Calculated properties

Task: estimate the SevenNet-l3i5 (machine-learned potential) result for Li6AsPO8 (P23).
Answer: energy of formation -2.0 eV per atom

Q: What does LAK give for CoCdO3 (Pnma)?
A: The net moment is 0.6 μB per atom.

Q: What does PBEsol give for PbRu3O8 (C2/m) (-3% uniaxial strain along [001], other dimensions held)?
A: The density of states within about 0.4 eV of the Fermi level is 0.566 states/eV per atom, the energy relative to the unstrained cell is 9.012 meV/atom and the uniaxial stress, positive in tension is -8.146 GPa.

Task: estimate the PBE+D3(BJ) result for W3ReS8 (P-6m2).
Answer: density 7.972 g/cm³, mean distance to the nearest neighbour 2.404 Å, lattice constant a 3.150 Å, lattice constant c 24.10 Å and mean distance from the Re site to its 6 nearest neighbours 2.395 Å

Q: What does r2SCAN give for ordered PbZr0.5Hf0.5O3 (Pmm2) (remark: doubtful: it includes the strain energy of another functional's geometry)?
A: The energy of formation is -2.8 eV per atom.

Task: estimate the WC result for Hg2SnS3 (P-3m1).
Answer: volume 21 Å³ per atom

Q: What does PBEsol give for stishovite (silica) (P42/mnm)?
A: The lattice constant a is 4.194 Å, the lattice constant c is 2.683 Å, the density is 4.227 g/cm³ and the mean distance to the nearest neighbour is 1.768 Å.
In the lab, it shows a = 4.18, c = 2.667 Å (stishovite) and a density of 4.28 g/cm³ (stishovite, calculated from X-ray cell).

Q: What does PBEsol give for TaTiN2 (Imm2) (on the lattice of TaVN2)?
A: The density of states within about 0.2 eV of the Fermi level is 0.625 states/eV per atom and the mean Fermi velocity is 2.695 10⁵ m/s.

Task: estimate the PBE result for ordered Mg0.5Cd0.5Te (R3m).
Answer: lattice constant a 4.646 Å, lattice constant c 45.40 Å, density 4.602 g/cm³ and mean distance to the nearest neighbour 2.834 Å

Task: estimate the LDA result for TiMo2Si6 (C222).
Answer: density of states within about 0.2 eV of the Fermi level 0.385 states/eV per atom

Q: What does PET-OMat-S (machine-learned potential) give for Fe2CoNi (P4/mmm) (+4.5% shear strain between [001] and [100])?
A: The energy relative to the unstrained cell is 7.373 meV/atom and the shear stress is 4.585 GPa.

Q: What does PW91 give for a 2D form of BiSbSeTe2 (+4.5% uniaxial strain in its plane, at right angles to a shortest lattice vector, other dimensions held)?
A: The mean electron mass is 0.10 electron masses.

Q: What does PBE give for rock-salt magnesium selenide (Fm-3m) (-0.75% uniaxial strain along [110]) (remark: without LO-TO splitting)?
A: The top optical phonon is 178 cm⁻¹.

Q: What does PET-OMAD-S (machine-learned potential) give for ordered Ta0.25Nb0.75P (C2)?
A: The lowest optical phonon at the zone centre (negative if imaginary) is 126.2 cm⁻¹.

Task: estimate the PBE result for In2Ga2SeTe3 (Fmm2) (at 1.5 GPa).
Answer: lattice constant a 6.640 Å, lattice constant b 11.66 Å, lattice constant c 11.77 Å, density 6.058 g/cm³, mean distance to the nearest neighbour 2.755 Å and shortest distance from Ga to its first shell of neighbours 2.462 Å

Task: estimate the r2SCAN result for ordered NiSi0.25Ge0.75 (Pmn21) (+3% uniaxial strain along [001]).
Answer: longest distance from Si to its first shell of neighbours 2.431 Å and mean transverse strain -1.056 %

Task: estimate the PBE+D3(BJ) result for Sn2PtTe6 (P-3m1).
Answer: energy of formation -0.2 eV per atom

Task: estimate the PBE result for beta-nickel monoaluminide.
Answer: bulk modulus 161 GPa
When it is measured, the bulk modulus is 166 GPa.

Task: estimate the PBEsol result for CsAgMoS4 (F-43m).
Answer: calculated smallest direct gap 1.810 eV

Q: What does PBE give for ordered InGa0.5Al0.5Se3 (R3) (remark: doubtful: it includes the strain energy of another functional's geometry)?
A: The energy of formation is -0.6 eV per atom.

Task: estimate the PBEsol result for CoNiSi2 (P21).
Answer: mean distance from the Co site to its 13 nearest neighbours 2.531 Å

Q: What does LDA give for Ir2Au2Ga3Sn3 (Pm)?
A: The volume is 19 Å³ per atom.

Q: What does PBE+D3(BJ) give for ordered SnS1.25Se0.75 (P3m1)?
A: The volume is 24 Å³ per atom.

Q: What does PBEsol give for ordered In0.5Al0.5N (P3m1)?
A: The density is 5.463 g/cm³, the mean distance to the nearest neighbour is 1.953 Å, the lattice constant a is 3.307 Å, the lattice constant c is 5.449 Å and the shortest distance from In to another atom is 2.095 Å.